With DFT (r2SCAN), we obtain for the (112) surface of V3Mn4Al in Pmmm a γ_surf of 2.08 J m⁻².
With DFT (r2SCAN), we obtain for the (10-1) surface plane of SrCaLaBiO₆ in Pc, #7 a γ_surf of 1.15 J m⁻².
With DFT (r2SCAN), we obtain for the (100) surface plane of LiHfAl₆ in Fm-3m, #225 a γ_surf of 1.26 J m⁻².
Calculations on the (10-12) surface plane of cinnabar (mercury(II) sulfide) with r2SCAN+rVV10 yield a γ_surf of 0.40 J m⁻².
Calculations on the (01-15) surface plane of InF₃ (indium trifluoride) in R-3c, #167 with DFT (r2SCAN) (remark: may be polar) yield a γ_surf of 0.98 J m⁻².
Calculations on the (110) surface plane of Ba₁₇CdCr₁₂S₃₆ in P1, #1 with DFT (r2SCAN) yield a γ_surf of 0.59 J m⁻².
Calculations on the (211) surface of OsAl31 in Pm-3m with DFT (r2SCAN) yield a γ_surf of 1.11 J m⁻².
Calculations on the (10-3) surface plane of Tl₂TeO₃ (thallium(I) tellurite) in P2₁/c, #14 with r2SCAN+rVV10 yield a γ_surf of 0.29 J m⁻².
Calculations on the (001) surface of La4Sb3O4 in I4/mmm with r2SCAN+rVV10 yield a γ_surf of 0.84 J m⁻².
With DFT (r2SCAN), we obtain for the (201) surface plane of ScTa₃C₄ in Cmmm, #65 a γ_surf of 1.67 J m⁻².
With r2SCAN+rVV10, we obtain for the (100) surface plane of KTl₃Se₂ in C2/m, #12 a γ_surf of 0.27 J m⁻².
With DFT (r2SCAN), we obtain for the (12-1) surface of Be8PbSn7As12P4 in P1 (remark: may be polar) a γ_surf of 0.89 J m⁻².